Calculated properties

Crystal  Symmetry  Case  Theory  Result
SbSeO  I4/mmm  constrained to the SbSO lattice  mBEEF  density of states within about 0.2 eV of the Fermi level 0.075 states/eV per atom
AgPS  Pnma  -  LDA  density of states within about 0.4 eV of the Fermi level 0.080 states/eV per atom
ScAgCuCd  F-43m  -  r²SCAN  density of states within about 0.2 eV of the Fermi level 0.590 states/eV per atom; mean Fermi velocity 5.403 10⁵ m/s
Ag2HgGeS4  I-42m  ε_biax = -3% in the (001) plane  PET-OMAD-S (machine-learned potential)  lowest optical phonon at the zone centre (negative if imaginary) 29.02 cm⁻¹